* non-crystalline In–Ga–Zn oxide with [In]:[Ga]:[Zn] = 2:1:3, O atom (bonded to 1 In, 1 Ga and 1 Zn; 3.60 Å from the defect) at interstitial H (charge -1; as a hydroxyl; nearest metals Zn at 2.3 Å, Zn at 2.4 Å, Zn at 2.5 Å, Zn at 2.6 Å and In at 2.8 Å): r2SCAN meta-GGA (remark: such values missed their lab check; a learned potential made the glass; metals trap two of the electrons, and in HSE06 such forms are almost never as stable as charge +1; includes a lasting rearrangement of the glass) C_Q(¹⁷O) -4.08 MHz, EFG tensor asymmetry 0.84